Calculated properties

Compound & Symmetry & Method & Remark & Net moment [μB/atom] \\
\hline
Cs5I4Br & Amm2 & r²SCAN+rVV10 & - & 0.00 \\
FeH$_{4}$Ti & P4/mmm & PBEsol & - & 0.00 \\
B$_{2}$LaOs$_{2}$ & I4/mmm & r2SCAN & - & 0.00 \\
Cs2Cu2TiSe4 & P42/mcm & PBE & - & 0.00 \\
SbScTi & I4/mmm & PBE & - & 0.00 \\
CoKLaO$_{4}$ & P4/nmm & r²SCAN+U & the magnetic order is undecided & 0.00 \\
KPdScSn & F$\bar{4}$3m & r2SCAN & - & 0.00 \\
BF$_{4}$Na & I$\bar{4}$2m & HSE06 & - & 0.00 \\
FeIrNaO$_{6}$Sr & R3 & r²SCAN+U & - & 0.00 \\
LiS$_{2}$W & P2$_{1}$/m & r2SCAN & - & 0.00 \\
MoO$_{2}$ & Pbcn & r²SCAN+U & - & 0.67 \\
half-Heusler MgNiSb & F-43m & PBEsol & - & 0.00 \\
AsLi$_{3}$Se$_{4}$ & Pmn2$_{1}$ & r2SCAN & - & 0.00 \\
Si3B4O12 & Cmc21 & r2SCAN & - & 0.00 \\
F$_{4}$MnRb & R$\bar{3}$ & r²SCAN+U & - & 0.67 \\
InLuPt$_{2}$Sc & P4/mbm & r2SCAN & - & 0.00 \\